Fe4TiTa [F-43m, cubic], on the lattice of HfTiFe4 by PBEsol+DMFT -> computed band gap 0.00 eV
NbV5 [Cmmm] by DFT (PBEsol) -> density of states within about 0.2 eV of the Fermi level 1.638 states/eV per atom, shear modulus (Hill average) 33.90 GPa, Young's modulus (Hill average) 96.00 GPa, Drude plasma energy (mean over directions) 6.739 eV, resistivity times mean free path, ρλ (mean over directions) 4.436 10⁻¹⁶ Ω m², Poisson's ratio (Hill average) 0.416
AgNa3F3Br [Pm-3m, cubic] by DFT (PBEsol) (remark: doubtful) -> hole mass (harmonic mean over directions) 1.472 m_e
C49 HfSi2 [Cmcm], at 16 GPa by HSE12 -> computed band gap 0.00 eV [experiment: HfSi2 (Cmcm) at ambient pressure: band gap 0 eV (metallic, no gap)]